Nb on In's site in zinc-blende InP (space group F-43m) was studied in DD-RSH-CAM, where its nearest-neighbour Nb–P distance, charge state +2 equals 2.38 angstrom, its displacement of Nb from the lattice site in charge state +2 equals 0.08 angstrom, its nearest-neighbour Nb–P distance, charge state +1 equals 2.44 angstrom, its displacement of Nb from the lattice site in charge state +1 equals 0.07 angstrom, its nearest-neighbour Nb–P distance, charge state 0 equals 2.46 angstrom and its displacement of Nb from the lattice site in charge state 0 equals 0.06 angstrom.